DFT results

crystal	symmetry	system	method	ΔEf [eV per atom]
Bi₄Cu₂O₁₂Sr₃	P1	no spin	DFT (r2SCAN)	-1.59
BaW2O6	C2/m	-	DFT (r2SCAN)	-2.55
Mg₈OSb₁₅Sn₈	C2	-	HSEsol	-0.23
Ba₁₆Se₃₂SiTi₇	Cm	-	HSEsol	-1.88